Simulation summary

formula	symmetry	system	functional	remark	formation enthalpy [eV]
WAl3	Pmm2	neutral Al vacancy (site 2 of 3), 32-atom cell, W-rich	r²SCAN+SOC	doubtful: it includes the strain energy of another functional's geometry	1.94
Ga2Al2AsSb3	Cm	neutral Ga-on-Sb antisite (site 6 of 6), supercell size: 48 atoms, reference: pure elements	r²SCAN+SOC	doubtful: it includes the strain energy of another functional's geometry	2.04
SrW4O12	Im-3m	neutral W self-interstitial, supercell size: 34 atoms, reference: pure elements	r²SCAN+SOC	doubtful: it includes the strain energy of another functional's geometry	5.69
Ba2MgPtO6	Fm-3m	neutral O vacancy, supercell size: 30 atoms, reference: pure elements	GGA-PBEsol	-	2.07
Hf5Co2Sb	Fmmm	neutral Hf-on-Co antisite, supercell size: 32 atoms, reference: pure elements	MACE-MPA-0 (machine-learned potential)	-	2.57
CdZn2Te3	C2221	neutral Cd-on-Zn antisite (site 1 of 2), 24-atom cell, from the pure elements	GGA-PBEsol	-	0.13
ZnAl4O7	C2/c	neutral interstitial H atom, supercell size: 48 atoms, reference: pure elements	HSE	doubtful: it includes the strain energy of another functional's geometry	3.02
Nb2IrCo3	P63/mmc	neutral Co vacancy, supercell size: 36 atoms, reference: pure elements	r²SCAN	doubtful: the cells may be in different spin or electronic states, so their differences needn't come from the stated change	0.30
KHg2AlS4	I222	neutral Hg-on-Al antisite, 32-atom cell, from the pure elements	mBEEF	doubtful: it includes the strain energy of another functional's geometry	4.70
Zr5Ti3N4	Pmm2	neutral interstitial H atom, supercell size: 36 atoms, reference: pure elements	DFT-LDA	doubtful: it includes the strain energy of another functional's geometry	-1.00
Ni3InSnS2	R-3m	neutral In vacancy, supercell size: 28 atoms, reference: pure elements	OFR2	doubtful	1.49
Ba8Au5Ag	I-4	neutral Ba vacancy (next to 1 Ag and 2 Au), supercell size: 28 atoms, reference: pure elements	GGA-PBEsol	-	1.11
Cd5ZnS6	Pm	neutral S vacancy (site 2 of 6), 24-atom cell, from the pure elements	HSE	doubtful: it includes the strain energy of another functional's geometry	2.87
In2Ga3P4As	Imm2	neutral P self-interstitial, supercell size: 30 atoms, reference: pure elements	mBEEF	doubtful: it includes the strain energy of another functional's geometry	3.09
TaMoS3Se	R3m	neutral Se-on-S antisite (site 2 of 3), supercell size: 24 atoms, reference: pure elements	rVV10	-	0.70
MnSnSe4	-	neutral Se vacancy (next to 1 Mn and 2 Sn) in a sheet, supercell size: 36 atoms, reference: pure elements	HSE	doubtful: it includes the strain energy of another functional's geometry	0.47
Sc2NiZn3	R-3m	neutral Sc-on-Ni antisite, supercell size: 24 atoms, reference: pure elements	WC	doubtful: it includes the strain energy of another functional's geometry	0.80
Mg3CdZn3O7	Cm	neutral Mg vacancy (site 3 of 3), supercell size: 28 atoms, reference: pure elements	r²SCAN	-	8.65
Nb2AsP	C2	neutral As vacancy (site 2 of 2), supercell size: 36 atoms, reference: pure elements	rSCAN	doubtful: it includes the strain energy of another functional's geometry	3.83
Sr3MnN3	Cmcm	neutral Sr vacancy (site 2 of 2), supercell size: 28 atoms, reference: pure elements	r²SCAN	-	2.43
VW4CN4	P3m1	neutral W-on-V antisite, 40-atom cell, from the pure elements	r²SCAN	-	2.30
Zr3Nb2Sn3	P63/mcm	neutral Sn self-interstitial, supercell size: 32 atoms, reference: pure elements	LAK	doubtful: it includes the strain energy of another functional's geometry	1.26
NbSi2	P3112	neutral Nb vacancy, Si-rich environment, 27 atoms per supercell	r²SCAN+rVV10	doubtful: it includes the strain energy of another functional's geometry	2.66
KTlCl2	P4/mmm	neutral Tl vacancy, supercell size: 32 atoms, reference: pure elements	r²SCAN	-	2.36